Computed values

bilayer of GaSe-type GaInSe2 (Se-Ga-In-Se from the bottom) on SnSe2 midway between AbC AbbA and AbC BccB stacking, sites labeled bottom to top, uppercase for anions and lowercase for cations, strained to the same lattice parameter by HSE06-D3(BJ) on r²SCAN+rVV10 geometries (remark: not checked against measurements; sensitive to the layer spacing, which this method didn't relax) -> energy relative to AbC AbbA stacking 31.57 meV per unit cell
bilayer of GaSe-type GaInS2 (S-In-Ga-S from the bottom) on SnS2 in AbC BccB stacking, sites labeled bottom to top, uppercase for anions and lowercase for cations, strained to the same lattice parameter by r²SCAN+rVV10 (remark: not checked against measurements) -> energy relative to AbC AbbA stacking -3.13 meV per unit cell, interlayer spacing between the facing atomic planes 3.084 Å, electrostatic potential step (vacuum above minus below) 438.6 mV, interlayer shear mode of rigid layers 16.6 cm-1, interlayer breathing mode of rigid layers 30.8 cm-1, electron transfer from the lower layer to the upper -0.42 ×10¹² cm⁻²
bilayer of GaSe-type GaInS2 (S-Ga-In-S from the bottom) on PtSe2 with its upper layer shifted 1/6 of the cell's long diagonal from AbC CaaC stacking, A/B/C positions listed from the lowest plane, anions capitalized, commensurate cell from straining to a common lattice, AbC AbbA is at 1/3 by r²SCAN+rVV10 (remark: not checked against measurements) -> energy relative to AbC AbbA stacking 51.40 meV per unit cell, interlayer spacing between the facing atomic planes 3.538 Å, electrostatic potential step (vacuum above minus below) -329.3 mV
a bilayer of GaSe-type Ga2SeTe (Te-Ga-Ga-Se from the bottom) on ZrSe2 midway between AbC AbbA and AbC BccB stacking, sites lettered from the bottom, anions in capitals, strained to a common lattice by rev-vdW-DF2 (remark: not checked against measurements; rough, as the gap is nearly or fully closed; sensitive to the choice of valence shells) -> energy relative to AbC AbbA stacking 25.40 meV per unit cell, interlayer spacing between the facing atomic planes 3.339 Å